formula; system; method; remark; average static electronic dipole polarizability [Å3]
gaseous PH2(iPr); name: isopropylphosphine; ωB97M-V without VV10//ωB97X-D3(BJ); not checked against measurements; 10.0